Calculated properties

Crystal  Symmetry  System  Method  Remark  ⁹¹Zr anisotropic hyperfine coupling constant b (A∥ = a + 2b) [MHz]
monoclinic zirconium oxide  P2_1/c, no. 14  nearest-neighbor N_O–N_O pair, charge +2, spin 1, on the O site with 3 Zr at a mean 2.09 Å and the O site with 3 Zr at a mean 2.09 Å, about C1 symmetry, nucleus: Zr with 6 O at 2.03 to 2.31 Å and 1 N at 2.35 Å, 3.13 Å from the atom with the most spin  HSE06 hybrid DFT  the ground state is unsure; the isotropic part lacks core polarization  -3.74